Formula; Symmetry; Functional; Computed band gap [eV]
Ga2GeSe; No. 122; DFT-HSE06; 1.28
Hf2CN; No. 166; DFT-r2SCAN; 0.00
Hf3SiO8; No. 215; G0W0 with spin-orbit coupling; 6.57
titanium molybdenum phosphide (TiMoP); No. 189; DFT-r2SCAN; 0.00